[PBEsol on HSE06 geometries] low quartz (SiO2), substitutional Cd impurity at the Si site, q = +1, S = 3/2, approximately C1 symmetry (remark: a lower, rearranged state exists): combined contribution of all cadmium atoms to the net spin magnetisation = 0.01 electrons, combined contribution of all oxygen atoms to the net spin magnetisation = 2.99 electrons, combined contribution of all silicon atoms to the net spin magnetisation = 0.00 electrons
[HSE06] wurtzite GaN [P63mc], substitutional Cd impurity at the Ga site paired with a substitutional In impurity at the Ga site, 0 charge state, S = 1/2, symmetry close to Cs: combined contribution of all cadmium atoms to the net spin magnetisation = 0.04 electrons, combined contribution of all gallium atoms to the net spin magnetisation = -0.03 electrons, combined contribution of all indium atoms to the net spin magnetisation = 0.00 electrons, combined contribution of all nitrogen atoms to the net spin magnetisation = 0.99 electrons